formula  space group  system  theory  remark  ε∞ (scissor-corrected to the HSE06 gap)  static relative permittivity εr with the bandgap opened to match HSE06
AlAuZn2Se4  #121  carriers: electrons  PBEsol, with the gap widened to HSE06's  -  7.0  10.8
Be5CdSe6  #8  carriers: holes  PBEsol, with the gap widened to HSE06's  -  5.7  8.0
cubic Hf3N4  I-43d  -  PBEsol, with the gap widened to HSE06's  -  9.5  39.1
3R-MoSe2  -  carriers: electrons  PBEsol, with the gap widened to HSE06's  -  12.0  12.4
NdTlSe2  #166  carriers: holes  PBEsol, with the gap widened to HSE06's  4f levels left out  7.6  25.6
wurtzite SiC  -  carriers: both  PBEsol, with the gap widened to HSE06's  -  6.4  9.9
LiAl3SnSb2  Imm2  carriers: holes  PBEsol, with the gap widened to HSE06's  -  12.6  14.8
ordered Ga0.5Al0.5Sb  #122  carriers: electrons  PBEsol, with the gap widened to HSE06's  -  12.0  13.3
wurtzite GeSi  P63mc  carriers: holes  PBEsol, with the gap widened to HSE06's  -  13.1  13.1
alpha-SnSe  Pnma  carriers: electrons  PBEsol, with the gap widened to HSE06's  -  14.1  26.5
WMoSe4  P-6m2  carriers: holes  PBEsol, with the gap widened to HSE06's  -  11.9  12.2
CdBe3Te4  P-4m2  carriers: holes  PBEsol, with the gap widened to HSE06's  -  7.0  8.9
ScTeI  #59  carriers: electrons  PBEsol, with the gap widened to HSE06's  -  7.4  17.3
half-Heusler NiZrGe  #216  carriers: holes  PBEsol, with the gap widened to HSE06's  -  19.6  24.6
SnCaN2  #166  carriers: electrons  PBEsol, with the gap widened to HSE06's  -  6.4  22.3
Ba2AgScO4  P4/mmm  -  PBEsol, with the gap widened to HSE06's  -  4.3  22.6
MgHfN2  R-3m  carriers: holes  PBEsol, with the gap widened to HSE06's  -  7.0  52.3
BeZn2Se3  #36  carriers: electrons  PBEsol, with the gap widened to HSE06's  -  5.8  8.4
TlPrTe2  R-3m  carriers: electrons  PBEsol, with the gap widened to HSE06's  4f levels left out  9.3  23.6
WMoTe2Se2  P-6m2  carriers: holes  PBEsol, with the gap widened to HSE06's  -  14.1  14.9
AlCuS2  #33  carriers: electrons  PBEsol, with the gap widened to HSE06's  -  5.5  7.5
chalcopyrite In0.5Ga0.5P  -  carriers: holes  PBEsol, with the gap widened to HSE06's  -  9.1  11.6
delafossite ScAgO2  -  carriers: electrons  PBEsol, with the gap widened to HSE06's  -  5.1  12.9
chalcopyrite CuBTe2  -  carriers: holes  PBEsol, with the gap widened to HSE06's  -  10.6  11.0
ordered Hg0.25Cd0.75S  #215  -  PBEsol, with the gap widened to HSE06's  -  6.0  11.1
Cd2PrKS4  #164  carriers: electrons  PBEsol, with the gap widened to HSE06's  4f levels left out  4.9  12.2
tsumgallite (GaO2H)  -  carriers: electrons  PBEsol, with the gap widened to HSE06's  -  3.4  10.3
ZnGa2GeAs4  I-42m  carriers: both  PBEsol, with the gap widened to HSE06's  -  11.2  12.8
CdI2-type SnSe2  -  carriers: holes  PBEsol, with the gap widened to HSE06's  -  11.4  21.0